Calculated properties

With transition-state theory on rev-vdW-DF2//r2SCAN+rVV10, we obtain for tricarbonyl(trimethylenemethane)ruthenium adsorbed on a full inhibitor layer of 1,2,4-triazole (bound by triazole + OH* → C2H2N3* + H2O; 3.4 per nm²) on amorphous SiO2 with 4.1 OH per nm² (1.45 nm² cell) (remark: not checked against measurements; one patch of a glass that a learned potential made; the slab has a lower form; with estimated vibrations) a log10 of the rate constant of molecular desorption in s⁻¹ (150 °C) of 12.8.